Simulation summary

When gaseous FeBr(CO)3 (name: bromotricarbonyliron) is calculated with binary-encounter-Bethe (BEB) theory on Hartree-Fock orbitals with an ωB97M-V threshold (remark: not checked against measurements; a ground state's spin is unsure), the Maxwellian-averaged ionization rate coefficient at an electron temperature of 2 eV is 4e-16 m³/s, the Maxwellian-averaged ionization rate coefficient at an electron temperature of 3 eV is 2.9e-15 m³/s and the Maxwellian-averaged ionization rate coefficient at an electron temperature of 5 eV is 1.8e-14 m³/s.
When a freestanding Hf0.5Zr0.5O2 membrane with (001) faces and 6 cation layers, derived from the monoclinic P21/c polymorph (Hf and Zr in alternate planes, 2×1 cell, bare, doped with 1 N for O and 1 F for O per 53 Å² cell, dopants in the outermost cation layer at the face with the lower vacuum level before doping) is calculated with one-shot HSE06 on r²SCAN+rVV10 orbitals and geometries (remark: the same calculation in r2SCAN+rVV10 missed its lab check), the seg. energy w.r.t. film centre (negative = favourable) is -0.990 eV per N.
We ran HSE06-D3(BJ)//r²SCAN+rVV10 on the etch step (*O)SiF2(CH3) + HCl(g) → *OH + SiClF2(CH3)(g) (HCl breaking the last Si-O back bond) on α-cristobalite SiO2(101) with 4.9 single silanols per nm² (1.63 nm² cell) and found that its calculated band gap of the thin slab before the reaction step, including surface states is 7.76 eV, its E_HOMO (slab, before reaction, vs. vacuum) is -9.04 eV, its lowest unoccupied level of the slab relative to the vacuum level before reaction is -1.28 eV, its calculated E_g (thin slab with surface states, after the step, any gaseous product desorbed) is 7.76 eV, its slab HOMO energy vs. vacuum after reaction, with any gas-phase product removed is -9.20 eV and its lowest unoccupied energy level of the slab relative to vacuum after the reaction step and removal of any gaseous product is -1.44 eV.
When an In atom (bonded to 5 O; to 6 O without the defect; 2.58 Å from the defect) at an O vacancy holding one H (charge +1; as H on metal; the missing O was bonded to 3 In and 1 Ga; nearest metals In at 2.0 Å, In at 2.4 Å, Ga at 2.5 Å, In at 2.6 Å and In at 2.8 Å) in amorphous indium-gallium oxide (3:1 In:Ga) is calculated with r2SCAN meta-GGA (remark: such values missed their lab check, which had only other elements; a learned potential made the glass; includes a lasting rearrangement of the glass; the sign means little, as η is near 1), the ¹¹⁵In quadrupolar coupling constant C_Q is -256 MHz and the EFG asymmetry parameter η is 0.99.
When WZ Al0.86B0.14N(0001) between Mo-terminated MoN(0001) plates with no voltage across them (8 cation planes thick, ordered alloy with zigzag chains of the rarer cation, NiAs-type MoN strained to fit the film, single domain) is calculated with r²SCAN+rVV10 (remark: not checked against measurements), the bulk value of the average out-of-plane cation–anion polar shift is 0.56 Å.
When an O atom (bonded to 2 In and 1 Ga; 3.24 Å from the defect) (the higher in shift of 2 such) at an O vacancy (charge +2; the missing O was bonded to 1 In and 2 Ga; nearest metals In at 2.4 Å, Ga at 2.9 Å, In at 3.3 Å, Ga at 3.4 Å and Ga at 3.5 Å) in amorphous In-Ga oxide (In:Ga = 1:1) is calculated with r2SCAN meta-GGA (remark: not checked against measurements; a learned potential made the glass; includes a lasting rearrangement of the glass; without the cell's charged background, about 0.2 eV higher per unit of positive charge; with the core hole its sign may differ), the initial-state O 1s core-level binding energy shift relative to the O average in the defect-free film is 0.23 eV and the ΔE_B(O 1s, initial state) with respect to the same site in the defect-free cell is 0.14 eV.
When Nd-doped monoclinic HfO2 (P21/c) with Nd on 6.25% of cation sites and charge-compensating vacancies on 1.56% of O sites (clamped to the polar phase's (001) plane at 0% biaxial strain, in its own lowest orientation, one quasi-random Hf30Nd2O63 cell) is calculated with DFT-LDA (remark: not checked against measurements), the pseudocubic short-axis length is 5.000 Å, the length of the middle pseudocubic axis is 5.206 Å and the longest cell edge in the pseudocubic setting is 5.224 Å.
We ran G0W0@ωB97X-D3(BJ)//ωB97X-D3(BJ) on gaseous CoCp(py) (name: (cyclopentadienyl)(pyridine)cobalt) (remark: not checked against measurements) and found that its binding energy of occupied level 1, counted from the highest, with levels of like energy grouped is 5.3 eV, its binding energy of occupied level 2, counted from the highest, with levels of like energy grouped is 5.6 eV, its binding energy of occupied level 3, counted from the highest, with levels of like energy grouped is 6.3 eV, its binding energy of occupied level 4, counted from the highest, with levels of like energy grouped is 6.3 eV, its binding energy of occupied level 5, counted from the highest, with levels of like energy grouped is 7.1 eV and its binding energy of occupied level 6, counted from the highest, with levels of like energy grouped is 7.4 eV.
When lanthanum-site bismuth (BiLa) in A-type lanthanum(III) oxide (charge +1, spin 1/2, about C3v symmetry, nucleus: La with 7 O at 2.38 to 2.75 Å, 5.32 Å from the atom with the most spin, mean of 3 alike) is calculated with r²SCAN on HSE06 geometries (remark: this charge is never the stable one), the Voronoi atomic spin population ρ is 0.003 electrons.
We ran optB88-vdW//rev-vdW-DF2 on the reaction SiCl4* → SiCl3* + Cl* on Co/Si-terminated CoSi(100) precovered with 1.9 (Cp) per nm² (1.56 nm² cell) (remark: the same calculation in rev-vdW-DF2 missed its lab check on clean surfaces' barriers; any barrier to entering the layer is left out; DFT didn't follow the whole path) and found that its apparent activation energy relative to the gas-phase reactant is -0.44 eV.
When an ordered monolayer of the carboxylic acid C7HF5O2 (R-COOH → RCOO* + ½ H2, R = pentafluorophenyl) on clean rhodium (111) surface (4.02 molecules per nm², 2 per cell) is calculated with optB88-vdW on rev-vdW-DF2 geometries (remark: this kind of calculation missed its lab check; such changes were mostly too negative; noisy by about 0.05 eV), the work function change upon coating is 0.17 eV.
When a freestanding ZrO2 membrane with (001) faces and 6 cation layers, derived from the antipolar orthorhombic Pbca polymorph (indexed on a 10.1 × 5.3 × 5.1 Å cell, bare, doped with 1 Sr for Zr and 1 O vacancy per 53 Å² cell, dopants in the outermost cation layer) is calculated with r²SCAN+rVV10 (remark: not checked against measurements; the k-mesh can miss a band edge), the ionisation energy at the face closer to the dopants is 6.37 eV, the ionization energy I of the face farther from the dopants is 6.97 eV, the surface electron affinity on the side of the slab closer to the dopants is 2.50 eV, the electron affinity (E_vac − E_C), far face is 3.10 eV and the calculated energy gap (counting any surface states) is 3.87 eV.